{"formula": "Ru(CO)4 adsorbed on CsCl-type RuSi(110), Ru/Si termination, Si precoverage 14.4 nm⁻²", "case": "0.97 nm² cell", "xc": "r2SCAN+rVV10//rev-vdW-DF2", "remark": "the same calculation in rev-vdW-DF2 missed its lab check on clean surfaces; an adsorbed state may be short-lived", "adsorbate binding energy (negative = attractive) [eV]": -2.42}
{"formula": "Cl substituting for Ir at the Σ5 (310)[001] symmetric tilt grain boundary in IrAl with the CsCl structure", "case": "one solute atom per 0.85 nm²", "xc": "PBEsol", "remark": "not checked against measurements", "E_seg,min (from a substitutional site in bulk IrAl, negative if bound) [eV]": -1.76}
{"formula": "interstitial C near the interface of amorphous HfO2 on amorphous In3GaZn2O8", "case": "0.9 Å into the amorphous In3GaZn2O8 from interface 2, bonded to 3 O at charge +4, bonded to 1 In + 2 O at charge +2, Fermi level at the VBM of amorphous In3GaZn2O8, against graphite", "xc": "HSE06", "remark": "one site in one model; includes a wider rearrangement of the stack; not converged with the cell's size; its depth differs with its charge; not checked against measurements", "defect formation energy in charge state +4 [eV]": -8.48}
{"formula": "wurtzite-structure ZnO(0001), hydroxylated, with a bridging OH density of 5.6 nm⁻²", "case": "reaction O-H* + InCl3 → O-InCl2* + HCl (first ligand exchange), 1.08 nm² cell", "xc": "transition-state theory on RPBE//r2SCAN+rVV10", "remark": "r2SCAN+rVV10 missed its lab check on barriers; the polar slab has an unscreened field; the saddle may be that of another motion", "log10 of k in s⁻¹ for the step from an intermediate over the barrier at 100 °C": -11.9, "log10 of k in s⁻¹ for the step from an intermediate over the barrier at 200 °C": -6.2, "log10 of k in s⁻¹ for the step from an intermediate over the barrier at 300 °C": -2.4, "log10 of k in s⁻¹ for the step from an intermediate over the barrier at 400 °C": 0.2}
{"formula": "wurtzite aluminium nitride", "sg": "P63mc, hexagonal", "case": "Sc_Al-Si_Al, charge +1, atom: Sc with 4 N at 2.03 to 2.09 Å, part of the defect", "xc": "PBEsol ΔSCF on r2SCAN geometries", "remark": "such values missed their lab check, which had only other elements", "Sc 2p BE shift referenced to the scandium-on-aluminum defect with charge 0 [eV]": 0.62}
{"formula": "reaction of H3O⁺(aq) with the ScN model cluster Sc(OH)F(H2O)-NHSc(OH)2(H2O) that hydrolyzes the Sc–N bond", "case": "3 further explicit waters, etchant at 1 mol/L, hydrolysis", "xc": "ωB97M-V/SMD//B3LYP-D4", "remark": "this method missed its lab check; the metal has fewer neighbors than in many solids, so may react far more easily than its film; the metal may hold too few waters; ωB97M-V's barriers on metals are below measured ones; forms with a further bridge, which can be much lower, were left out", "maximum Gibbs energy rise from the reactants or any minimum to a later transition state at 25 °C [kJ mol⁻¹]": 57.7, "common logarithm of the transition-state theory (TST) rate per bond per second in 1 molar etchant at 25 °C": 2.7}
{"formula": "Hf(cyclo[CCHCHCHCH])(CH3)2Cp adsorbed on Hf/N-terminated HfN(100)", "xc": "rev-vdW-DF2", "nearest surface N distance from adsorbate Hf [angstrom]": 2.19, "shortest bond between an Hf atom of the adsorbate and an Hf atom of the surface [angstrom]": 3.19, "nearest surface Hf distance from adsorbate C [angstrom]": 2.35, "r_max(Hf–C), adsorbate-internal bonds [angstrom]": 2.59, "hafnium–hydrogen bond length in the adsorbate [angstrom]": 2.34, "longest C-C bond length in the adsorbate [angstrom]": 1.46}
{"formula": "cleavage of adsorbed SiHCl3 to adsorbed SiCl3 plus adsorbed H on Ni-terminated δ-Ni2Si(100) (b < a < c) precovered to 22.9 Ni per nm²", "case": "1.05 nm² cell", "xc": "harmonic transition-state theory on optB88-vdW//rev-vdW-DF2", "remark": "the same calculation in rev-vdW-DF2 missed its lab check on clean surfaces' barriers; the saddle is mainly another motion than the bond's breaking; may be too fast, as any rise to the separated fragments isn't counted", "log10 of the fraction of gas-phase collisions with the surface that lead to reaction at 300 °C": 0.0}
{"formula": "amorphous ternary oxide containing gallium and zinc in a mole ratio of 2 to 1", "case": "Ga atom (bonded to 4 O; 3.92 Å from the defect) at an O vacancy (charge 0; the missing O was bonded to 2 Ga and 1 Zn; nearest metals Ga at 1.5 Å, Ga at 1.6 Å, Zn at 2.4 Å, Zn at 3.1 Å and Ga at 3.2 Å)", "xc": "r2SCAN", "remark": "not checked against measurements; a learned potential made the glass; with the core hole its sign may differ", "initial-state chemical shift of the Ga 1s binding energy from its mean in the defect-free film [eV]": -0.30, "Ga 1s BE shift (initial state only, same atom, defective minus pristine) [eV]": -0.13}
{"formula": "monoclinic zirconium(IV) oxide", "sg": "P21/c, monoclinic", "case": "point defect Mo_Zr, charge 0, spin 1, about C1 symmetry, nucleus: Zr with 7 O at 2.05 to 2.28 Å, 3.43 Å from the atom with the most spin", "xc": "HSE06", "remark": "hardly checked against measurements for such a metal; the isotropic part lacks core polarization", "Zr-91 spin-dipolar hyperfine constant A_dip (A∥ = A_iso + 2A_dip) [MHz]": -0.43}
{"formula": "bare W2N(001) crystallizing in the tetragonal β-Mo2N type", "case": "ordered monolayer of the amine C6H7N (R-NH2 → RNH2*, R = phenyl), 3.64 molecules per nm², 2 per cell", "xc": "BEEF-vdW on rev-vdW-DF2 geometries", "remark": "not checked against measurements; the uncoated surface has a lower, rebuilt form; a ring has leant over, and binds through its carbons", "monolayer formation energy per molecule from the uncoated substrate and the vapor (negative values favorable) [eV]": -1.15}
{"formula": "volume diffusion of Zr in BCC Mo", "xc": "PBEsol", "remark": "the same calculation in r2SCAN missed its lab check", "migration energy of the Zr–vacancy pair on Mo sites [eV]": 1.35}
{"formula": "HCO* on Ir(211) at an acac precoverage of 1.6 nm⁻²", "case": "1.82 nm² cell, acac: acetylacetonate", "xc": "rev-vdW-DF2", "remark": "the layer has a lower arrangement that the search missed; the search may have missed a lower arrangement of the layer", "net QTAIM charge on the adsorbate [e]": -0.35, "change in work function due to adsorption [eV]": -0.02, "highest-frequency harmonic mode of the adsorbate [1/cm]": 2871}
{"formula": "a-SiO2 with 4.1 surface OH sites per nm²", "case": "band of the O-H stretch of hydrogen-bonded OH bonded to Ru and Si (one mode per cell) at the reacting site before the step O-H* + O-Ru(C5H5)* → (O)2Ru* + CpH (earlier: RuCp2 binds at O-H and loses Cp as CpH), 1.5 nm² cell", "xc": "r2SCAN+rVV10", "remark": "such values missed their lab check in r2SCAN+rVV10; one small patch, and a learned potential made the glass; rough for a hydrogen-bonded group", "anharmonic wavenumber estimated from a Morse potential [1/cm]": 3123}
{"formula": "N-decorated O vacancy near the interface of amorphous ZrO2 on amorphous SiO2", "case": "1.2 Å into the amorphous ZrO2 from interface 1", "xc": "HSE06", "remark": "one site in one model; the defect moves or rebonds away from this site; this method missed its lab check", "isotropic N-14 hyperfine coupling constant of the atom with the largest spin density, charge state +2 [MHz]": 24.9}
{"formula": "gaseous V(NtBu)I3", "case": "name: (tert-butylimido)triiodovanadium", "xc": "binary-encounter-Bethe (BEB) theory on Hartree-Fock orbitals with an ωB97M-V threshold", "remark": "not checked against measurements; its ionization threshold is unsure", "total electron ionization (EI) cross-section maximum [Å²]": 29.5, "electron energy at the ionization cross section maximum [eV]": 66}